DFT results

tetragonal SnAl2Se (I-42d, no. 122) was studied in PBEsol, where its enthalpy of formation equals -0.20 eV atom⁻¹.
Ca4FeMn2C5 (C2/m) was studied in PBEsol+DMFT, where its calculated VBM–CBM gap equals 0.00 eV.
Within PET-OMAD-S (machine-learned potential), tetragonal In2PAs(110) surface (P4/mmm, no. 123) (5.6 Å film) is found to have an E_surf of 0.35 J/m².
rhombohedral Cd4MgSe2Te3(11-20) surface (R3m, no. 160) (4.5 Å film) was studied in HSE06, where its electron affinity χ equals 3.28 eV.
monoclinic Ni6Pt3Pd (Pm, no. 6) was studied in MS1, where its DOS near EF (about ±0.4 eV) equals 0.610 states/eV per atom, its spin polarization around the Fermi energy equals -31.62 % and its largest single-site spin moment (m_max) equals 1.100 μ_B.
Within PBEsol, monoclinic TaB (P21/m, no. 11) is found to have a DOS near EF (about ±0.4 eV) of 0.217 states/eV per atom.
Within r²SCAN+SOC, trigonal SnIn2Rh2(10-10) surface (P-3m1, no. 164) (3.8 Å film) is found to have a work function of 4.29 eV.
cubic GaMn2Mo(110) surface (Fm-3m, no. 225) (8.2 Å film) was studied in PBEsol, where its work function equals 4.83 eV.
Ca(Y) (18-fold site) in hexagonal AuPd3YB (P6/mmm, no. 191) (1 in 6) was studied in r²SCAN, where its substitution energy E_sub equals 0.29 eV.
Within PBEsol, Cd(Zr) (15-fold site) in D88 Zr5Si3 (1 in 20) is found to have a DOS near EF (about ±0.4 eV) of 0.537 states/eV per atom.
Within r²SCAN+SOC, monoclinic Ti2NbTe6 (C2/m, no. 12) is found to have a DOS near EF (about ±0.4 eV) of 0.559 states/eV per atom.
Within rVV10, P(O) in monoclinic MoOCl3 (C2, no. 5) (1 in 6) is found to have a substitution energy E_sub of 4.26 eV.
Within r²SCAN, cubic BiAuCa(110) surface (4.8 Å film) is found to have an electron affinity χ of 3.14 eV.
Within PBEsol, tetragonal PdTa2 (P4/nmm, no. 129) is found to have a DOS near EF (about ±0.2 eV) of 0.807 states/eV per atom, a G_Hill of 75.03 GPa, a Hill-averaged Young's modulus of 201.9 GPa, an elastic stiffness constant C11 of 283.4 GPa, an elastic stiffness constant C12 of 197.9 GPa and an elastic stiffness constant C13 of 177.7 GPa.
A neutral Ba vacancy in Ba2SnTe3 (P-3m1) (24-atom cell) was studied in TPSS (remark: doubtful: the cell, or its vacuum, may be too small for this result), where its calculated widest DOS gap near the Fermi level EF equals 0.719 eV and its calculated electronic gap between occupied and empty levels equals 0.232 eV.
Sr(i) (q = 0) in tetragonal IrSr5Ba4 (I4/mmm, no. 139) (30-atom cell) was studied in vdW-DF-cx, where its DOS near EF (about ±0.4 eV) equals 0.923 states/eV per atom.
monoclinic NbLi5O5 (C2/c, no. 15) was studied in HSE06, where its calculated widest DOS gap near the Fermi level EF equals 5.595 eV and its calculated electronic gap between occupied and empty levels equals 5.595 eV.
Within PBEsol, tetragonal Sn3InSe4(110) surface (P4/mmm, no. 123) (14.8 Å film) is found to have an E_surf of 0.27 J/m².
Within r²SCAN, W(Mo) in cubic Cr4MoNb (F-43m, no. 216) (1 in 4) is found to have a DOS near EF (about ±0.4 eV) of 1.196 states/eV per atom.
Within MACE-MPA-0 (machine-learned potential), monoclinic Ni2Pt4Fe3(100) surface (C2/m, no. 12) (15.7 Å film) is found to have an E_surf of 2.13 J/m².
monoclinic BiInAu (C2/m, no. 12) was studied in HSEsol, where its DOS near EF (about ±0.4 eV) equals 0.298 states/eV per atom.
Bi(Te) (site 2 of 4) in monoclinic Cu6BaSeTe6 (P2, no. 3) (1 in 12) was studied in BEEF-vdW (remark: doubtful: it includes the strain energy of another functional's geometry), where its substitution energy E_sub equals 0.95 eV.
tetragonal Ag5Au(101) surface (P4/mmm, no. 123) (11.2 Å film) was studied in r²SCAN+D3(BJ)+SOC, where its work function equals 4.26 eV.
Within HSE12s, monoclinic AlAuS2(001) surface (C2/c, no. 15) (8.8 Å film) is found to have a calculated lowest direct bandgap of 2.955 eV.